DFT results

compound & symmetry & system & method & result \\
\hline
Cd6S2Se3Te & P31m & - & PBE+D3 & electron effective mass 0.08 m_e \\
rhombohedral ScZnInO$_{4}$ & #160 & -2.4% uniaxial strain along [11-20] & PBEsol & volume 12.5 Å³/atom \\